Computed values

| Formula | Symmetry | Case | Functional | Remark | Ionisation energy [eV] |
|---|---|---|---|---|---|
| ReSTe | P$\bar{1}$ | two-dimensional crystal, layer count 3 | r2SCAN+D3(BJ) | - | 5.14 |
| HBiSe$_2$O$_6$ | - | neutral vacancy on the selenium sublattice (site 1 of 2) in a sheet, calculated in a cell of 30 atoms | MS1 | doubtful | 5.81 |
| Ga$_2$InP$_3$ (1 0 0) | C2/m | film thickness 11.9 Å | MS-B86bl | - | 4.66 |
| CaRb$_2$Br$_4$ (0 1 0) | C2/m | film thickness 10.8 Å | DFT-LDA | - | 6.20 |
| HgCdS$_2$ (0 1 0) | Pmc2$_1$ | film thickness 14.3 Å | DFT (PBEsol) | - | 5.80 |
| KSnF3 | R-3 | (10-11) surface, 21.4 Å film | DFT-LDA | - | 5.17 |
| SnFBr | P2$_1$/m | two-dimensional crystal, layer count 3 | rVV10 | doubtful: the cells may differ in a second way, such as a distortion that only some of them made, so their differences needn't come from the stated change | 5.61 |
| Zn$_2$NI (1 0 0) | Pnma | film thickness 9.5 Å | DFT (r2SCAN) | - | 5.93 |
| ScLuS$_2$Br$_2$ | - | iodine incorporated on the bromine sublattice (next to 2 Lu) in a sheet, substitution level 1/12 | DFT (PBEsol) | doubtful | 6.65 |
| HfZnN$_2$ (11$\bar{2}$0) | P3m1 | film thickness 6.5 Å | DFT (r2SCAN) | - | 4.57 |
| In$_2$SrN$_2$ (11$\bar{2}$0) | P6$_3$/mmc | film thickness 3.5 Å | DFT-LDA | - | 3.03 |
| BeGeAs$_2$ (1 1 0) | I$\bar{4}$2d | film thickness 7.6 Å | DFT-LDA | - | 5.16 |